| Compound | Space group | Method | N(E_F) with SOC [per eV per atom] |
|---|---|---|---|
| CaRh₂GaSn | #129 | r²SCAN | 0.47 |